Computed values

| compound | system | theory | result |
|---|---|---|---|
| m-hafnium oxide | complex of a Sn atom occupying a Hf lattice site and a Lu atom occupying a Hf lattice site, charge +1, spin 1, about C1 symmetry, nucleus: Sn with 6 O at 2.00 to 2.14 Å, part of the defect, 4.49 Å from the atom with the most spin | HSE06 | Voronoi atomic spin population ρ -0.007 electrons; integrated s spin density inside the atomic PAW sphere -0.003 electrons; spin-up minus spin-down p occupation in the atom's PAW sphere -0.006 electrons; d-orbital spin population in the atom's PAW sphere -0.002 electrons |
| 4H-silicon carbide | complex of a C vacancy and a Sc atom occupying a Si lattice site, 4H polytype, charge -2, spin 1/2, on the hexagonal site of C and the quasi-cubic site of Si, about Cs symmetry, nucleus: Si with 3 C at 1.91 to 1.92 Å, 2.67 Å from the atom with the most spin | r²SCAN on HSE06 geometries | Voronoi atomic spin population ρ 0.019 electrons |